lithium nitride (P6/mmm, #191), biaxially strained by -1% in the (0001) plane; r²SCAN+D4 (remark: without LO-TO splitting); ω_max(Γ) 687 1/cm
Al₂C₂MoNb₃ (P3m1, #156); PET-OMat-S (machine-learned potential) (remark: without LO-TO splitting); ω_max(Γ) 630 1/cm
As₂Bi₆Sc₃Y₅ (R-3m, #166); PET-OMAD-S+D3(BJ) (machine-learned potential) (remark: without LO-TO splitting); ω_max(Γ) 241 1/cm
Hf2ZnAl (Pmmm); DFT (LDA) (remark: without LO-TO splitting); ω_max(Γ) 302 1/cm